Calculations on PbSbO3Cl [R-3] with HSE06+D3 yield a mean atomic volume of 19.2 Å³ per atom.
With r2SCAN meta-GGA, we obtain for the (001) surface of NiLaBC [P4/nmm] (spin polarization neglected) a γ_surf of 0.91 J m⁻².
With r2SCAN+rVV10, we obtain for the (100) surface of MoS3 [P21/m] (another cut) (remark: perhaps lowered by a distortion) a γ_surf of 0.22 J m⁻².
With r2SCAN meta-GGA, we obtain for SnLaCsH [Cmcm] a mean atomic volume of 32.6 Å³ per atom.